Computed values

Compound	Case	Theory	Remark	Lu segregation energy relative to the film centre, negative when favourable [eV per Lu]
slab model of the orthorhombic Pca21 ZrO$_2$ (001) surface (free-standing, 6 cation layers)	polar axis c, 1×2 cell, with 2 × (OH⁻ added on the positive face and H⁺ added on the negative face), doped with 2 Lu for Zr and 1 O vacancy per 53 Å² cell, dopants in the outermost cation layer at the polarization's positive face	r2SCAN on r2SCAN+rVV10 geometries	the same calculation in r2SCAN+rVV10 missed its lab check; the doped film is only metastable with the dopants in the middle; includes a rearrangement of a face with the dopants in the middle	0.037
P-3m1 hexagonal La$_2$O$_3$ (0001) film, free-standing, 6 cation layers	indexed on a 3.9 × 3.9 × 6.1 Å cell, 2×2 cell, bare, doped with 1 Lu for La per 53 Å² cell, dopants in the second cation layer	LDA on r2SCAN+rVV10 geometries	the same calculation in r2SCAN+rVV10 missed its lab check	-0.316
slab model of the orthorhombic Pca21 Hf$_{0.5}$Zr$_{0.5}$O$_2$ (001) surface (free-standing, 6 cation layers)	polar axis c, Hf and Zr in alternate planes, 1×2 cell, with 2 × (OH⁻ added on the positive face and H⁺ added on the negative face), doped with 2 Lu for Hf and 1 O vacancy per 53 Å² cell, dopants in the outermost cation layer at the polarization's negative face	r2SCAN+rVV10	this method missed its lab check; includes a rearrangement of a face with the dopants in the middle	-0.258